DFT results

- surface-hydroxylated m-ZrO2(-111) (4.5 OH_br/nm²), surface Zr atom (bonded to 6 O, and to N of the adsorbate; 1.1 Å below the adsorbate-free surface's top heavy atom) beside intact adsorbed Zr(NMe2)4, 0.75 nm⁻² coverage: PBEsol ΔSCF on r²SCAN+rVV10 geometries (remark: its lab check passed, but had no case like this; a bond of the surface opens; less sure for a transition metal in a compound) XPS chemical shift of Zr 3d5/2 from the substrate component 0.21 eV